Computed values

When Sc(Me-amd)Cp2 adsorbed on Al/Sc-terminated Al3Sc(111) (Me-amd: N,N'-dimethylacetamidinate) is calculated with rev-vdW-DF2, the ZPE change on adsorption is 0.04 eV, the net charge of the adsorbed species by Bader analysis is -0.10 e, the work-function difference between the surface with and without the adsorbate, one adsorbate per 2.03 nm² is -0.85 eV and the highest harmonic wavenumber of the adsorbate is 3150 1/cm.